DFT results

| Crystal | Space group | System | Functional | Mean density of states in a window of roughly ±0.4 eV centred on EF [states/eV per atom] |
|---|---|---|---|---|
| hexagonal Ta₂Nb₃CN₄ | P6̄m2 | B replacing N (B_N) (next to 3 Nb and 3 Ta), 1-in-16 replacement | DFT-r2SCAN | 0.374 |